First-principles data

We ran r2SCAN+SOC on YNi4Rh [F-43m, #216] and found that its m_L(Y) with spins along the a direction is -0.003 Bohr magnetons, its m_L(Ni) with spins along the a direction is 0.043 Bohr magnetons and its m_L(Rh) with spins along the a direction is 0.077 Bohr magnetons.
We ran r2SCAN on LiAu5 [Cmmm, #65] and found that its ΔH_f is -0.25 eV atom⁻¹.